Calculated properties

InGa3Al2N6 (Cm); WC (remark: doubtful: it includes the strain energy of another functional's geometry); heat of formation: -0.92 eV per atom
SnPbS2 (Fd-3m, #227); GGA-PBE; heat of formation: -0.55 eV per atom
MnPdPt2Ni4 (Pmm2); PET-OMat-S (machine-learned potential); heat of formation: -0.12 eV per atom
CdO, sheet; MACE-MPA-0 (machine-learned potential); heat of formation: -0.85 eV per atom